Computed values

We ran r²SCAN on HSE06 geometries on Ga on In's site next to interstitial F in bixbyite In2O3 (Ia-3) (charge 0, spin 1/2, on the In site with 6 O at a mean 2.18 Å, about C1 symmetry, nucleus: In with 1 F at 2.14 Å and 6 O at 2.15 to 2.27 Å, 2.24 Å from the atom with the most spin) (remark: the isotropic part lacks core polarization) and found that its isotropic part of the ¹¹⁵In hyperfine interaction is -51.5 MHz and its anisotropic ¹¹⁵In hyperfine interaction constant b (A∥ = a + 2b) is -1.17 MHz. When phosphorus-site gallium in InP (charge +3, spin 1/2, about Cs symmetry, nucleus: In with 4 P at 2.54 to 2.59 Å, 5.72 Å from the atom with the most spin, mean of 2 alike) is calculated with DD-PBE0 on HSE06 geometries (remark: this charge is never the stable one; the isotropic part lacks core polarization), the isotropic part of the ¹¹⁵In hyperfine interaction is 53.3 MHz and the anisotropic ¹¹⁵In hyperfine interaction constant b (A∥ = a + 2b) is 9.78 MHz.